Calculated properties

compound; space group; system; theory; remark; result
dimerized Si(100) (2×1) carrying 6.8 F atoms/nm² on former H sites of an adlayer of one H per dimer atom; -; recoil ejection of SiF from the surface, single trajectory, recoil energy 8.461 eV, whole SiF group kicked along the outward surface normal, 3 Si–Si bonds to the surface, group's Si atom 1.51 Å below the topmost atom, 1.18 nm² cell, 0 K; r²SCAN molecular dynamics; -; "potential energy change at 9.01 fs 0.98 eV; potential energy change at 18.86 fs 2.92 eV; potential energy change at 30.74 fs 4.58 eV; potential energy change at 45.5 fs 5.27 eV; potential energy change at 61.26 fs 5.58 eV; potential energy change at 81.16 fs 6.02 eV"
α-cristobalite SiO2(101) with a single-silanol density of 4.9 nm⁻²; -; band of the umbrella of SiH3 bonded to O (one mode per cell) at the reacting site after the step O-H* + SiH3(NiPr2) → O-SiH3* + HNiPr2, simulation cell of 1.6 nm²; rev-vdW-DF2; "not checked against measurements; the product may have lower forms"; infrared band strength per cell for out-of-plane polarisation 250 km/mol
ZnInGaO4 (indium gallium zinc oxide); R3m; aluminum substituting for zinc, orientationally averaged, ordered configuration, 1×10²⁰ cm⁻³ defects in the +1 charge state, without scattering by free carriers; HSE06 (partly with r²SCAN force constants) + T-matrix and Boltzmann transport; "the same calculation in r2SCAN missed its lab check on dopants that give free carriers; the defect's scattering is probably a little low; the real, disordered material conducts heat much less well"; lattice thermal conductivity at 300 K with defect scattering from force-constant changes only 23.7 W/m·K
a-SiO2 (1 OH per 6 Si, Si36O75H6 supercell); -; reaction Si-O + H2O → Si-OH + H-O of one molecule with one Si-O bond, scission of one 1.62 Å bond chosen for its low-energy product, with 4 O around the attacked silicon and 2 Si subtending 152° at the leaving oxygen; r²SCAN+rVV10; "not checked against measurements; the glass is a bond-switching model"; relative energy ΔE of the reactant complex (free gas + empty glass = 0) -0.80 eV
2H-molybdenum disulphide; P63/mmc; nickel at an interstitial site; hybrid DFT (HSE06); "a lower state may be missing; a further charge may be stable; this method missed its lab check"; "q_max (stable charge states) 1 e; minimum stable charge state 0.00 e"
pristine Ru(0001) slab; -; band of the Hf-Cl stretch of Cl bonded to Hf (one mode per cell) at the reacting site after the step HfCl4 → HfCl3* + Cl*, simulation cell of 1.0 nm²; DFT-PBEsol; the product may have lower forms; bond length averaged over the stretching bonds 2.323 angstrom
(101) facet of anatase TiO2, fluorinated with 10.3 F per nm²; -; reaction Ti(CH3)2* + F* + Al(CH3)3(g) → Ti(CH3)3* + AlF(CH3)2(g) at a top Ti atom (originally bonded to 4 O and 2 F), cell area 1.16 nm²; r²SCAN+rVV10; "not checked against measurements; a state may be metastable"; reaction energy for uptake of the ligand 1.69 eV
m-hafnia; -; strontium–hydrogen defect pair (Sr_Hf–H_i), μ_tot(q = +1) = 0 μB, μ_tot(q = 0) = 1 μB; hybrid DFT (HSE06); one charge is never the lowest (negative U); "ΔQ in the one-dimensional configuration coordinate diagram (+1/0) 5.24 amu^½ Å; maximum atomic displacement between charge states +1 and 0 0.55 angstrom"
the gas-phase reaction SiF3(SMe) → SiF3 + SMe; -; -; a collision-limit estimate on PBE0-D3(BJ); not checked against measurements; "log10 of the upper limit to the high-pressure-limit rate constant (s⁻¹) at 200 °C -23.0; log10 of the upper limit to the high-pressure-limit rate constant (s⁻¹) at 300 °C -15.8; log10 of the upper limit to the high-pressure-limit rate constant (s⁻¹) at 400 °C -10.7"
CuAl2 (copper dialuminide); I4/mcm; iodine diffusing interstitially, via kick-out of Al by I, along the fastest direction [001], p(I2) = 1 bar, assuming a dilute solution and no compound formation; r²SCAN+rVV10 + harmonic transition-state theory on rescaled r²SCAN geometries and vibrations; "not checked against measurements; the small cell strains the interstitial, raising its energy; the small cell strains the saddle, raising its energy; the whole cell distorts at a saddle, so it may depend much on the cell's size; one saddle of the network is mostly a move of host atoms, with an assumed prefactor"; "base-10 logarithm of the permeability in atoms per meter per second at 100 °C -52.1; base-10 logarithm of the permeability in atoms per meter per second at 400 °C -21.2; base-10 logarithm of the permeability in atoms per meter per second at 800 °C -6.8"
a-In-Ga-O (cation ratio In:Ga = 1:1); -; "O atom (neighbours Ga at 1.84 Å (which has 4 O), Ga at 1.88 Å (4 O), In at 2.08 Å (5 O); 3.06 Å from the defect) at interstitial H (charge -1; as H on metal; nearest metals In at 1.7 Å, In at 2.0 Å, Ga at 3.2 Å, Ga at 3.5 Å and In at 3.5 Å)"; HSE06 ΔSCF on r²SCAN geometries; "not checked against measurements; a learned potential made the glass; usually not the lowest form at this charge; includes a lasting rearrangement of the glass; without the cell's charged background, about 0.2 eV higher per unit of positive charge"; oxygen 1s core-level binding energy minus its mean value in the film without defects 0.59 eV
Cu(111): cyclo[CH(O)CHCHCHCHCHCHCH]* → cyclo[C(O)CHCHCHCHCHCHCH]* + H*; -; -; r²SCAN+rVV10//rev-vdW-DF2; not checked against measurements; ΔEr (each adsorbed species calculated separately) -0.70 eV
reaction Ti(CH3)2Cp2* → Ti(CH2)(CH3)Cp2* + H* on Si-terminated C49-TiSi2(021) (axes a < c < b); -; -; rev-vdW-DF2; -; "C-H separation at the saddle point for the dissociating bond 1.62 angstrom; ν_imag of the transition state (magnitude, slab frozen) 1293 cm^-1; net adsorbate charge at the transition state from Bader analysis -0.55 e; ZPE correction to the forward barrier -0.20 eV"
Si at the Σ7(321)[-111] symmetric tilt GB in bcc Mo; -; replacing Mo, 1.08 solute atoms per nm²; LAK + Landauer transport; "the same calculation in r2SCAN missed its lab check on pure metals' clean boundaries; may not be converged"; "ΔRA relative to the clean boundary 0.091 fΩ m²; RA product 0.893 fΩ m²; mean reflection coefficient for electrons 50.6 %; area-normalized Landauer conductance 0.5664 ×10¹⁵ S/m²"
a-SiN:H ([H] = 20 at.%, cell composition Si44N62H26); -; one Xe atom, at the bottleneck of one simulation cell, within a ring of 6 Si, 5 N and 1 H, centered 0.79 Å from the nearest atom of the unperturbed glass, shortest contact Xe···H 2.36 Å; r²SCAN+rVV10; "the glass is a bond-switching model; bonds of the glass change"; "jump distance 7.4 angstrom; Δr_max of the glass atoms (initial to final state of the jump) 1.7 angstrom; migration energy Em for that individual jump from its shallower side, computed with coarser settings 2.41 eV; hopping barrier for that one jump from its deeper minimum, using coarser settings 5.40 eV"
Ag atom inserted into amorphous Ru70Ta30; -; inserted into the largest voids, then relaxed, average over sites; RPBE on r²SCAN geometries; "the same calculation in r2SCAN missed its lab check; a learned potential made the glass; single hops understate the barrier to diffusion"; minimum single-hop barrier 1.67 eV
NiSi; Pnma; free-standing 0.74 nm diameter [001] nanowire, 20 atoms per repeat, as Ni10Si10, 300 K, current along the wire; RPBE on rescaled r²SCAN geometries; "not checked against measurements; partly reconstructed from the ideal cut; very sensitive to the Fermi level"; "ballistic Landauer conductance 3.19 G₀; ballistic conductance per unit area 0.562 ×10¹⁵ S/m²; area-normalized ballistic conductance relative to bulk 1.15; relative conductivity σ/σ_bulk (constant-τ approximation, same τ for both) 0.540"